Simulation summary

At the PET-OMat-S (machine-learned potential) level, monoclinic In3PtAg (space group P2/m, #10) (remark: without LO-TO splitting) shows a top zone-centre optical mode of 168 cm-1.
According to PET-OMat-S (machine-learned potential), hexagonal Co3Ir3W2 (space group P-6m2, #187) (remark: without LO-TO splitting) has a top zone-centre optical mode of 246 cm-1.
According to GGA-PBEsol, hexagonal AlTaNb (space group P6_3/mmc, #194) (remark: without LO-TO splitting) has a top zone-centre optical mode of 360 cm-1.
At the SevenNet-0 (machine-learned potential) level, rhombohedral SrBaSbI (space group R3m, #160) (remark: without LO-TO splitting) shows a top zone-centre optical mode of 121 cm-1.
At the SevenNet-l3i5 (machine-learned potential) level, rhombohedral GaScO3 (space group R-3c, #167) (remark: without LO-TO splitting) shows a top zone-centre optical mode of 672 cm-1.
At the GGA-PBEsol level, trigonal CeCs2Br6 (space group P-3m1, #164) (remark: without LO-TO splitting) shows a top zone-centre optical mode of 199 cm-1.
At the GGA-PBEsol level, orthorhombic B3AlSb3As (space group Pmm2, #25) (remark: without LO-TO splitting) shows a top zone-centre optical mode of 603 cm-1.
According to SevenNet-l3i5 (machine-learned potential), orthorhombic NbV2TiO8 (space group C222, #21) (remark: without LO-TO splitting) has a top zone-centre optical mode of 759 cm-1.
According to PET-OMat-S (machine-learned potential), orthorhombic Ni6PtFe5 (space group Cmmm, #65) (remark: without LO-TO splitting) has a top zone-centre optical mode of 272 cm-1.
According to PET-OMat-S (machine-learned potential), Mg3Y3Au2Cu (space group P-62m) (remark: without LO-TO splitting) has a top zone-centre optical mode of 242 cm-1.
According to PET-OMat-S (machine-learned potential), tetragonal Cu2Y2O5 (space group P4_2/m, #84) (remark: without LO-TO splitting) has a top zone-centre optical mode of 585 cm-1.
According to DFT-LDA, Fe2Co2In (space group R-3m) (remark: without LO-TO splitting) has a top zone-centre optical mode of 271 cm-1.
At the rVV10 level, trigonal Ti4ZrO10 (space group P-3m1, #164) (remark: without LO-TO splitting) shows a top zone-centre optical mode of 617 cm-1.
At the GFN1-xTB (tight binding) level, orthorhombic InAlGa4N6 (space group Cmmm, #65) (+1.6% axial strain along [001] at fixed cross-section) (remark: without LO-TO splitting) shows a top zone-centre optical mode of 443 cm-1.
At the SevenNet-0 (machine-learned potential) level, trigonal Ni2CoTa3Si3 (space group P3m1, #156) (remark: without LO-TO splitting) shows a top zone-centre optical mode of 338 cm-1.
According to HSE06+D3(BJ), C10H16N2O3Se4 (space group C2/c) (remark: without LO-TO splitting) has a top zone-centre optical mode of 3382 cm-1.
At the HSE03 level, Y2W (space group I4/mmm) (remark: without LO-TO splitting) shows a top zone-centre optical mode of 183 cm-1.
At the MACE-MPA-0 (machine-learned potential) level, orthorhombic VTi3C4 (space group Cmmm, #65) (remark: without LO-TO splitting) shows a top zone-centre optical mode of 731 cm-1.
According to r²SCAN, cubic uranium trisilicide (space group Pm-3m, #221) (remark: without LO-TO splitting) has a top zone-centre optical mode of 310 cm-1.
At the GGA-PBEsol level, tetragonal YGeTaO6 (space group P4_2nm, #102) (remark: without LO-TO splitting) shows a top zone-centre optical mode of 811 cm-1.
At the SevenNet-0 (machine-learned potential) level, orthorhombic V3Sn3C4Ge2 (space group Pmm2, #25) (remark: without LO-TO splitting) shows a top zone-centre optical mode of 650 cm-1.
At the PET-OMat-S (machine-learned potential) level, rhombohedral Sn3Pb4Se2Te5 (space group R3m, #160) (remark: without LO-TO splitting) shows a top zone-centre optical mode of 137 cm-1.
At the SG4 level, orthorhombic Ba3SiSe (space group Imma, #74) (remark: without LO-TO splitting) shows a top zone-centre optical mode of 200 cm-1.
According to r²SCAN, a two-dimensional crystal of americium(III) oxychloride (remark: doubtful; without LO-TO splitting) has a top zone-centre optical mode of 465 cm-1.